| compound | symmetry | method | incompressibility [GPa] |
|---|---|---|---|
| PtSe$_2$I$_6$ | P-1, #2 | PET-OMat-S+D3(BJ) (machine-learned potential) | 16 |
| Al2B4N5P | R3 | PET-OMAD-S (machine-learned potential) | 206 |
| Ba$_2$Sb$_2$O$_7$ | C2/m, #12 | DFT (PBEsol) | 64 |
| AlAgMg$_4$ | I422, #97 | PET-OMAD-S (machine-learned potential) | 50 |
| ZnPd$_5$ | Cmmm, #65 | DFT (PBEsol) | 192 |
| Ga$_3$PAsSb | C222, #21 | PET-OMat-S (machine-learned potential) | 57 |
| Zr$_3$SeS$_2$ | R32, #155 | PET-OMAD-S (machine-learned potential) | 135 |
| PdAuCa$_2$ | P4/mmm, #123 | BLYP | 53 |
| RuBaN | P4$_2$/mmc, #131 | MACE-MPA-0 (machine-learned potential) | 61 |
| ScAl4Sb3P2 | P1 | r2SCAN meta-GGA | 62 |
| Mg$_2$BaP$_2$O$_8$ | R-3, #148 | DFT (PBEsol) | 73 |
| Ru$_3$Ni$_3$Co$_2$ | Immm, #71 | SevenNet-0 (machine-learned potential) | 248 |
| TiHfOS | P-3m1, #164 | DFT (PBEsol) | 181 |
| HgZn$_2$CdSe$_3$Te | Cm, #8 | Stillinger-Weber (force field) | 60 |
| BaBi2O6 | P-31m | r2SCAN meta-GGA | 77 |
| Sn$_2$Ge$_3$C | P3m1, #156 | HSE06 hybrid DFT | 74 |